DFT results

the vanadium zirconium carbide VZr5C6 [C2/m] was studied in PBEsol, where its cell volume per atom equals 12 Å^3/atom. Within HSE06, the strontium yttrium telluride SrY2Te4 [P2/m] is found to have a cell volume per atom of 37 Å^3/atom. Ag2LaYS4 [I-4m2] was studied in PET-MAD-S 1.6 (machine-learned potential), where its cell volume per atom equals 23 Å^3/atom. Within PBEsol, ZrMoCN [R3m] (at 6 GPa) is found to have a cell volume per atom of 11 Å^3/atom. GaInSbAs [Cm] (1 GPa) was studied in SevenNet-l3i5 (machine-learned potential), where its cell volume per atom equals 29 Å^3/atom. Within rMS-RPBEl, the strontium magnesium lead oxide SrMg5Pb2O [Cm] is found to have a cell volume per atom of 23 Å^3/atom. Within PBEsol, the strontium palladium oxide SrPd4O8 [R-3m] is found to have a cell volume per atom of 15 Å^3/atom. CoRh3Cu4Al8 intermetallic [Imm2] (ε_biax = +0.75% in the (001) plane) was studied in r2SCAN, where its cell volume per atom equals 13 Å^3/atom. Within HSE12, the gold copper tin telluride Au2CuSnTe4 [I-42m] is found to have a cell volume per atom of 30 Å^3/atom. RuPt2AgAl4 intermetallic [Pmmm] was studied in r2SCAN, where its cell volume per atom equals 14 Å^3/atom. Within PBEsol, GaAl2Zn3Au3Ta3 [P-1] is found to have a cell volume per atom of 16 Å^3/atom. the cadmium mercury sulfide Cd5Hg3S8 [P3m1] was studied in Stillinger-Weber (force field), where its cell volume per atom equals 25 Å^3/atom.